Calculated properties

SevenNet-0 (machine-learned potential) predicts that Rb2NiSb2 (No. 63) has a min. optical phonon freq. at Γ (imag. as negative) of -28.82 cm^-1.
rVV10 gives InAlCl6 (No. 5) a min. optical phonon freq. at Γ (imag. as negative) of 76.20 cm^-1.
SevenNet-l3i5 (machine-learned potential) gives TiNbO4 (No. 109) a min. optical phonon freq. at Γ (imag. as negative) of 85.24 cm^-1.
PET-OMat-S (machine-learned potential) gives CoPt2Ni3 (No. 156) a min. optical phonon freq. at Γ (imag. as negative) of 47.46 cm^-1.